Computed values

When an O vacancy near the interface of GeO2 on Ge(111) (0.6 Å into the amorphous GeO2 from interface 1, at a site bonded to 2 Ge) is calculated with HSE (remark: one site in one model; one charge is only metastable; this method missed its lab check; includes rebonding), the vertical trap level E_T − E_V(Ge) for charge +1 → 0 is 0.41 eV, the E_relax after vertical transition (+1 → 0) is 1.70 eV and the mass-weighted atomic displacement on charge capture or emission, ΔQ (+1/0) is 23.8 amu^½ Å.
We ran r2SCAN+rVV10 + harmonic transition-state theory on rescaled r2SCAN geometries and vibrations on P migration by the interstitial mechanism in Ni3Al (Pm-3m) (on the way P takes a site of Ni and pushes that atom out, under 1 bar of P2, as if the solution stayed dilute and no compound formed) (remark: not checked against measurements; run without spin, though r2SCAN would give the crystal moments) and found that its log10 permeability in atoms/(m·s) at 800 °C is 12.4.
When W(NtBu)2(NMe2)2 adsorbed on Si(100)-(2×1), with one F on each dimer atom (coverage 0.42 per nm², intact) is calculated with r2SCAN+rVV10 (remark: at best metastable, as a reacted form is lower in r2SCAN+rVV10), the net QTAIM charge of the adsorbate is 0.15 e and the adsorption-induced change in vacuum level, ΔE_vac is -1.08 eV.
We ran r2SCAN ΔSCF on r2SCAN+rVV10 geometries on a C atom (bonded to 3 H and C; one of 6 alike) of intact adsorbed SiH2(NHtBu)2 on NiSi(010) (clean surface, Pnma indexing, b = shortest axis) (coverage 0.44 per nm²) (remark: not checked against measurements; the thin slab distorts; the surface is metastable, as it has a lower form; the hole is probably overscreened in this small cell) and found that its core-level C 1s binding-energy shift (relative to C bonded to 3 H and C in gaseous SiH2(NHtBu)2, after adding the adsorbate-free surface's work function) is 0.09 eV and its final-state (screening) part of the C 1s shift (relative to C bonded to 3 H and C in gaseous SiH2(NHtBu)2, after adding the adsorbate-free surface's work function) is -1.05 eV.
When an M-phase (P21/c) Hf0.5Zr0.5O2 (110) film with 8 layers of metal ions and vacuum on both sides (Hf and Zr in alternate planes, with 1 × (O added as a peroxide) on each face per 38 Å² cell) is calculated with one-shot HSE06 on r2SCAN+rVV10 orbitals and geometries (remark: not checked against measurements; the k-mesh can miss a band edge), the depth of the bulk conduction band minimum below the higher of the two surface vacuum levels is 1.87 eV and the χ (bulk CBM, lower-E_vac side) is 1.78 eV.
We ran HISS on N at the O position in ferroelectric orthorhombic hafnium dioxide (on the O site with 3 Hf neighbours at a mean 2.10 Å, net spin 1 μB at charge +2 and 0 μB at charge +1, in a metastable form at charge +2) (remark: such values missed their lab check) and found that its 0 K emission peak width (FWHM) for capture of a CBM electron by the +2 charge state is 0.58 eV.
We ran HSE on Sn at the Si position neighboring an interstitial H atom in alpha-quartz silicon(IV) oxide (P3221) (net spin 0 μB at charge +1 and 1 μB at charge 0) (remark: other motions may carry the capture; such barriers missed their lab check, and real ones can be far lower) and found that its E_b (Marcus), electron capture, q = +1 is 0.30 eV.
When a Zn atom (bonded to 4 O; 3.60 Å from the defect) at an O vacancy (charge 0; the missing O was bonded to 2 Ga and 1 Zn; nearest metals Ga at 1.3 Å, Ga at 1.5 Å, Zn at 2.6 Å, Zn at 3.1 Å and Zn at 3.1 Å) in a-Ga-Zn-O (cation ratio Ga:Zn = 1:5) is calculated with LAK on r2SCAN geometries (remark: such values missed their lab check; a learned potential made the glass), the ⁶⁷Zn C_Q is 21.9 MHz.
When Al:ZrO2 (polar Pca2_1, 12.5% cation substitution, dopants clustered on adjacent sites, compensating vacancies on 3.12% of O sites) (stress-free, Zr28Al4O62 cell) is calculated with DFT-LDA (remark: not checked against measurements; uncertain, as one strain is very soft), the B_H is 167 GPa and the Hill average of the shear modulus, μ_H is 85 GPa.
We ran harmonic transition-state theory on RPBE//rev-vdW-DF2 on hydrogen transfer from SiH2Br* to the Sc/Si-terminated ScSi(010) surface (c < a < b axis convention) to give SiHBr* and H* (remark: a bond is so stretched that an adsorbate may be little more than its pieces; the saddle has no imaginary mode on a rigid slab) and found that its log10(k_1/s⁻¹), forward step, T = 200 °C is 6.4, its log10(k_1/s⁻¹), forward step, T = 300 °C is 7.4 and its log10(k_1/s⁻¹), forward step, T = 400 °C is 8.1.
We ran RPBE//rev-vdW-DF2 on N2 on Ru(0001) with 3.1 Me-amd nm⁻² preadsorbed (1.59 nm² cell, Me-amd: N,N'-dimethylacetamidinate) (remark: the same calculation in rev-vdW-DF2 missed its lab check on clean surfaces; the clean surface's cell may differ in width) and found that its shift in adsorption energy vs. the clean surface (positive if weaker) is 0.44 eV.
We ran PBEsol with a finer k-mesh on r2SCAN+rVV10 geometries on a shorted capacitor of polar (Pca21) Hf0.5Zr0.5O2 (001) between Ti-ended TiN(111) electrodes (8 cation planes thick, ordered alloy, rock-salt TiN strained to fit the film, abrupt single-domain model, polarization counted from cubic fluorite, with Sc in place of all the outermost cations and 1/2 O removed for each outermost cation at its top interface, at the bottom electrode) (remark: the same calculation in r2SCAN+rVV10 missed its lab check; a band edge may be pinned at the Fermi level; electrons in the film probably pin an interface's barrier; includes any change in the interface's bonding) and found that its n-type SBH difference between polarization states (away from minus toward the electrode) is 0.40 eV.
We ran LAK on r2SCAN geometries on a Zn atom (bonded to 4 O; 3.58 Å from the defect) at an O vacancy (charge +2; the missing O was bonded to 1 In and 2 Zn; nearest metals Zn at 2.0 Å, In at 2.1 Å, Zn at 2.4 Å, Zn at 3.4 Å and Zn at 3.4 Å) in a-In-Zn-O (cation ratio In:Zn = 1:1) (remark: such values missed their lab check; a learned potential made the glass; includes a lasting rearrangement of the glass) and found that its ⁶⁷Zn C_Q is 22.6 MHz.
When Hf on La's site next to N on O's site in hexagonal La2O3 (P-3m1) (charge +1, spin 1/2, on the O site with 6 La at a mean 2.73 Å, about C1 symmetry, nucleus: Hf with 5 O at 2.04 to 2.19 Å and 1 N at 2.32 Å, part of the defect, 2.32 Å from the atom with the most spin) is calculated with HSE (remark: this charge is never the stable one; the isotropic part lacks core polarization), the ¹⁷⁷Hf principal hyperfine coupling constant (smallest in magnitude) is -17.4 MHz, the intermediate-magnitude principal value of the ¹⁷⁷Hf hyperfine tensor is -18.3 MHz and the largest-magnitude principal value of the ¹⁷⁷Hf hyperfine tensor is -18.9 MHz.
We ran HSE on interstitial H in the Si3N4/Si(111) interface region (5.4 Å into the amorphous Si3N4 from interface 1, bonded to 1 N at charge +1, bonded to 1 Si at charge -1) (remark: one site in one model) and found that its net spin polarization N↑ − N↓ in charge state +1 is 0.00 Bohr magnetons, its shortest bond length of the H atom, to N, charge state +1 is 1.023 angstrom and its q_IAO(H), charge state +1 is 0.30 e.
We ran r2SCAN-D4/SMD//B3LYP-D4 on Nb–N bond cleavage in NbO(OH)2-NHNbO(OH)2 (a cluster model of an oxidized niobium nitride surface) by HCl in aqueous solution (3 further explicit waters, etchant at 1 mol/L, its parts already together, a path on which the metal first binds the new group) (remark: this method missed its lab check; the change with temperature is unreliable; the metal has fewer neighbors than in many solids, so may react far more easily than its film; the metal may hold too few waters; ωB97M-V's barriers on metals are below measured ones; forms with a further bridge, which can be much lower, were left out) and found that its common logarithm of the transition-state theory (TST) rate per bond per second with 1 molar pre-associated etchant at 80 °C is 8.1.
We ran r2SCAN on HSE06 geometries on Zn at the Si position in 3C-carborundum (F-43m) (3C polytype, charge 0, spin 1, about C3v symmetry, nucleus: Si with 4 C at 1.85 to 1.89 Å, 1.85 Å from the atom with the most spin, mean of 3 alike) (remark: the isotropic part lacks core polarization) and found that its ²⁹Si Fermi contact term is 10.3 MHz and its ²⁹Si anisotropic hyperfine parameter b (with A∥ = a + 2b) is 0.23 MHz.
When sphalerite-type ZnS with Mg occupying 4.17% of the cation sublattice (stress-free, one quasi-random Zn46Mg2S48 cell) is calculated with DFT-LDA (remark: not checked against measurements), the energy relative to the wurtzite-type (B4) structure is -6.1 meV per formula unit.
When the NiAl(100) slab with one Mg atom substituted at the Ni site 1.4 Å below its Al-terminated surface is calculated with BEEF-vdW on rescaled rev-vdW-DF2 geometries (remark: the same calculation in rev-vdW-DF2 missed its lab check on pure metals), the segregation energy ΔE_seg referenced to a like site 4.3 Å beneath the surface (negative values favour this site) is -0.23 eV.
When O at the N position neighboring a missing N atom in w-aluminium nitride (charge -1, Cs symmetry) is calculated with RPBE at r2SCAN's lattice, the mean separation of the defect's oxygen atom from 2 neighbouring aluminum atoms is 1.832 angstrom.
When an O atom (bonded to 4 In at 2.13 to 2.28 Å) in a-In-Zn-O (cation ratio In:Zn = 5:1) (defect-free, quenched sample 3) is calculated with r²SCAN (remark: such values missed their lab check; a learned potential made the glass), the ¹⁷O QCC (C_Q) is 3.58 MHz and the electric field gradient asymmetry parameter is 0.79.
We ran ωB97M-V/SMD//B3LYP-D4 on the transformation of HF plus AlCl2(PH2)(H2O) into PH3 plus AlFCl2(H2O) under aqueous conditions (undissociated molecules at 1 mol/L in pure water, no explicit solvent) (remark: checked against only a few measurements; the continuum hydrates HF too weakly) and found that its ΔG_rxn at 25 °C is -141.5 kJ mol⁻¹ and its ΔE_rxn (electronic) is -134.5 kJ mol⁻¹.
We ran r2SCAN+rVV10 on r2SCAN geometries on Rh interstitial in a-Al2SiO5 (charge +3, Fermi level at mid-gap, mean over cells' lowest sites) (remark: not checked against measurements; a learned potential made the glass) and found that its solution energy relative to bulk Rh is 5.85 eV and its incorporation energy relative to an isolated Rh atom is 0.06 eV.
We ran PBE0-D3(BJ)//ωB97X-D3(BJ) on the gas-phase ligand-exchange reaction NbH3F2 + SiH4 → NbH4F + SiH3F (remark: not checked against measurements) and found that its enthalpy of reaction at 298 K is 111.0 kJ mol⁻¹.